Computed values

Task: estimate the r²SCAN+rVV10 result for Rh2Sb2Se5 (Cm, monoclinic) (no spin).
Answer: computed electronic band gap 0.00 eV

Q: What does r²SCAN+U give for Ni2O(SeO4) (I4_1/amd, tetragonal)?
A: The computed electronic band gap is 1.75 eV.

Task: estimate the hybrid DFT (HSE06) result for ordered Cd0.5Zn0.5S (Pmc2_1, orthorhombic).
Answer: computed electronic band gap 2.60 eV

Q: What does an optimally tuned hybrid with spin-orbit coupling give for Cu2P4S11 (C2)?
A: The computed electronic band gap is 2.94 eV.

Q: What does hybrid DFT (HSE06) give for Ba2MnTaO6 (P4_2/mmc, tetragonal)?
A: The computed electronic band gap is 0.00 eV.

Q: What does hybrid DFT (HSE06) give for Li2GeIrO6 (R3, rhombohedral)?
A: The computed electronic band gap is 1.82 eV.

Task: estimate the DFT (r2SCAN) result for HfRh2Sn2 (Pmmn).
Answer: computed electronic band gap 0.00 eV

Task: estimate the DFT (r2SCAN) result for LaMn3AlN4 (C2/m, monoclinic).
Answer: computed electronic band gap 0.00 eV